Simulation summary

compound	space group	case	method	result
Mg2VN3	Cmc21	C on N's site, site 4a at 0 0.36 0.13	r²SCAN with HSE06 band edges	number of unpaired spins in charge state +3 0.00; number of unpaired spins in charge state +1 0.00; number of unpaired spins in charge state 0 1; number of unpaired spins in charge state -1 0.00
FeB-type zirconium monogermanide	-	neutral Zr vacancy defect, zirconium-rich environment	DFT-r2SCAN	formation energy before relaxation 3.48 eV; Δμ_tot 0.0 μB